Within r2SCAN+rVV10, epitaxial Zn strained to the in-plane lattice of Ag(110) (remark: this method missed its lab check on wetting; two layers have merged into one denser, buckled layer) is found to have an incremental formation energy per atom of layer 2 vs. unstrained bulk metal of 0.07 eV and an incremental formation energy per atom of layer 3 vs. unstrained bulk metal of -0.20 eV.